First-principles data

Task: estimate the r2SCAN+U+rVV10 result for the lithium manganese bromide Li₂MnBr₅ [Cm].
Answer: hole mass (at 2° from the normal to the ab plane) 1.1 m_e, hole mass (at 2° from a) 3.6 m_e and hole mass (along b) 3.7 m_e

Task: estimate the r2SCAN shifted to the HSE06 gap result for the sodium lithium ruthenium fluoride NaLiRuF₆ [C2/c].
Answer: refractive index at long wavelengths 1.56, electronic permittivity 2.42, refractive index at 589 nm 1.59, birefringence at long wavelengths 0.044, birefringence at 589 nm 0.049 and onset of direct absorption at 1 per μm 2.55 eV

Task: estimate the DFT (r2SCAN) result for Ni₂Cu₃Al intermetallic [Cmmm].
Answer: states at the Fermi level 0.33 per eV per atom

Q: What does DFT (r2SCAN) give for Sc₆Pt₅Zn intermetallic [Immm]?
A: The absorption of a small sphere in water (400 to 700 nm) is 30 μm²/μm³ and the absorption of a small sphere in water (700 to 1350 nm) is 5.5 μm²/μm³.

Task: estimate the r2SCAN+rVV10 result for the sodium beryllium tin chloride Na₂BeSnCl₆ [R3].
Answer: hole mass (in the ab plane) 12 m_e and hole mass (along c) 3.7 m_e

Task: estimate the DFT (r2SCAN) result for Bi2 Cu1 O7 S1 [C2/c].
Answer: nearest neighbours (S–O) 1.48 Å, nearest neighbours (Cu–O) 1.95 Å and nearest neighbours (Bi–O) 2.24 Å

Q: What does DFT (r2SCAN) give for the scandium chromium neptunium oxide Sc₂CrNpO₈ [Cmmm]?
A: The distance to the next valence band of its spin is 0.28 eV.

Task: estimate the r2SCAN+U result for CsZn2PuBr8 [R-3].
Answer: field gradient Vzz (Cs) 3.73 ×10²¹ V/m², field gradient's asymmetry (Cs) 0.05, quadrupole coupling size (Cs) 0.309 MHz, highest NQR line (Cs) 0.066 MHz, field gradient Vzz (Zn) -4.26 ×10²¹ V/m² and field gradient's asymmetry (Zn) 0.03

Q: What does DFT (r2SCAN) give for La6Al2Ge [P-62m]?
A: The mean Bader basin volume (La) is 29.6 Å³, the mean Bader basin volume (Al) is 37.0 Å³ and the mean Bader basin volume (Ge) is 34.4 Å³.

Task: estimate the DFT (r2SCAN) result for the terbium nickel germanide TbNiGe₂ [Cmcm].
Answer: field gradient Vzz (Ni) -0.98 ×10²¹ V/m², field gradient's asymmetry (Ni) 0.26, quadrupole coupling size (Ni) 3.84 MHz and highest NQR line (Ni) 1.94 MHz

Q: What does r2SCAN+rVV10 give for Sr4Bi2N [I4/mmm] (remark: metallic, and in good metals electrons carry most of the heat)?
A: The bulk over shear modulus is 1.94, the longitudinal sound speed is 3.43 km/s, the transverse sound speed is 1.89 km/s, the mean sound speed is 2.11 km/s, the Debye temperature is 198 K and the minimum lattice thermal conductivity is 0.40 W/(m K).

Task: estimate the DFT (r2SCAN) result for BaV2As2 [I4/mmm].
Answer: absorption of a small sphere in water (400 to 700 nm) 14 μm²/μm³ and absorption of a small sphere in water (700 to 1350 nm) 8.7 μm²/μm³

Task: estimate the r2SCAN+rVV10 result for C₁₈H₆Ca₃O₁₂ [R-3].
Answer: electron density of states mass 16 m_e, effective density of conduction states at 300 K 1.6e+21 per cm³, distance to the next conduction band 0.00 eV, hole mass 48 m_e, hole density of states mass 27 m_e and effective density of valence states at 300 K 3.5e+21 per cm³

Task: estimate the DFT (r2SCAN) result for CoNiPd intermetallic [I4mm].
Answer: magnetic moment 1.0 μB per atom

Q: What does r2SCAN+U give for the magnesium manganese vanadium oxide MgMnV₂O₆ [Cm]?
A: The energy above hull is 82 meV/atom and the density is 3.66 g/cm³.

Q: What does r2SCAN+rVV10 give for Br4 I1 K1 [I4/mcm]?
A: The field gradient Vzz (K) is 0.59 ×10²¹ V/m², the field gradient's asymmetry (K) is 0.00, the quadrupole coupling size (K) is 0.861 MHz, the highest NQR line (K) is 0.430 MHz, the field gradient Vzz (I) is -163 ×10²¹ V/m² and the field gradient's asymmetry (I) is 0.01.